Calculated properties

Formula  Space group  System  Theory  Result
MgSn3Se4S2Cl2  P-3m1  -  HSE06  theoretical band gap 1.3 eV
Be2 Se1 Te1(102) surface  I-42d, tetragonal  -  r2SCAN  surface formation energy 0.5 J m-2
Ga4 Ge3 O24 Pb1 Sb4  Pmm2, orthorhombic  temperature: 300, bands: hse06, carriers: electrons, doping: 19  perturbation theory (r2SCAN)  high-frequency dielectric constant used as input to AMSET 4.3
Pd4Cu2AgH3  I4mm  -  r2SCAN+rVV10  net magnetization 0.0 μB per atom